DFT results

InGa4Al2Sb7 in R3m by HSE → calculated energy gap 0.7 eV
Al4S2TeSe3 in P1 by r²SCAN → one-third of the trace of the high-frequency dielectric tensor 5.212, long-wavelength index of refraction (isotropic average) 2.283
monoclinic InAlO3 in C2/m by MACE-MPA-0+D3(BJ) (machine-learned potential) (remark: without LO-TO splitting) → highest-frequency Γ mode without LO–TO splitting 734 1/cm
B20 nickel monosilicide in P2_13, biaxially strained by -2% in the (001) plane by LDA (VWN) → average DOS within approximately ±0.2 eV of the Fermi level 0.314 states/eV per atom
tetragonal Au2AgIn2Sn in P-4m2 by PET-OMAD-S (machine-learned potential) → B_0 74 GPa
ZrAl2Ga in I4/mmm by DFT-LDA → frequency of the lowest Γ-point optical mode (negative values denote imaginary frequencies) 67.06 1/cm
In2OTe2 in I41md by GGA-PBEsol → frequency of the highest optical mode at Γ in the computed cell 653.1 1/cm
monoclinic NaH2I in P2_1/m by DD-r2SCANH → calculated lowest direct band-gap energy E_dir 7.514 eV
Ag2SiS3 in Cmc21 by HSE → calculated lowest direct band-gap energy E_dir 2.794 eV
orthorhombic SrGeSn2O6 in Imm2 by GGA-PBEsol → B_0 124 GPa
HgZn3SeTe3 in Pmm2, +2.25% shear strain between [100] and [010] by HISS+SOC → calculated lowest direct band-gap energy E_dir 1.404 eV, strain energy 0.716 meV per atom, shearing stress (τ) 0.361 GPa
Sc6In4GaSn in I4/mmm by TM → average DOS within approximately ±0.4 eV of the Fermi level 0.898 states/eV per atom